Calculated properties

We ran r²SCAN on C_Sb substitutional defect at a 30° Shockley partial with Sb core in cubic GaSb (F-43m, #216) (Burgers vector 1/6⟨112⟩, line along ⟨110⟩, glide plane (111), core structure: glide set, with its core atoms paired along the line, one defect per 17.3 Å of line) and found that its d_min(C–X) in bulk, X = any neighboring atom, charge state -1 is 2.07 Å and its Löwdin atomic charge on C in the bulk (q = -1) is -0.71 e.